{"compound": "Ca3Mg2Al", "system": "(110) film, about 11 Å thick, with Sr for the outermost Ca", "method": "r2SCAN meta-GGA", "electron work function [eV]": 2.64}
{"compound": "ZrAg2In", "space_group": "P4mm", "system": "(110) surface, 6.8 Å film", "method": "r2SCAN+D3(BJ)-ATM", "electron work function [eV]": 4.12}
{"compound": "N3Y4", "space_group": "I4/mmm", "system": "(100) facet, 7.3 Å thick layer", "method": "HSE06 hybrid DFT", "electron work function [eV]": 1.97}
{"compound": "Zr2RhAu6", "space_group": "C2/m", "system": "(001) surface, 18.7 Å film", "method": "OFR2", "electron work function [eV]": 4.62}
{"compound": "Ge2Ti3Zr", "space_group": "I4mm", "system": "(100) facet, 7.4 Å thick layer", "method": "r2SCAN+SOC", "electron work function [eV]": 3.81}
{"compound": "NSbTi2", "space_group": "P63/mmc", "system": "(10-10) facet, 13.9 Å thick layer", "method": "HSE06 hybrid DFT", "electron work function [eV]": 3.46}
{"compound": "AsS5Sc6", "space_group": "C2/m", "system": "(010) facet, 16.5 Å thick layer", "method": "HSE06 hybrid DFT", "electron work function [eV]": 2.78}
{"compound": "TiIrCoGe", "space_group": "I-4m2", "system": "(100) surface, 5.8 Å film", "method": "r2SCAN meta-GGA", "electron work function [eV]": 4.26}